DFT results

With r²SCAN, we obtain for Sc2Pd3Sn2 (R3m) an unscreened intraband plasma energy of 3.63 eV, a lowest bare plasma energy over all polarisations of 3.43 eV, a lowest plasmon excitation energy of 13.13 eV, an αs (opaque sample) of 51 %, a daylight transmittance of a 10 nm film of 33 % and a hyperbolic window width of 0.00 eV.
With r²SCAN, we obtain for Ba3In2Sn2 (Immm) an unscreened intraband plasma energy of 2.00 eV, a lowest bare plasma energy over all polarisations of 0.70 eV, a lowest plasmon excitation energy of 9.92 eV, an interband threshold energy Eib of 0.36 eV, an αs (opaque sample) of 57 % and a daylight transmittance of a 10 nm film of 26 %.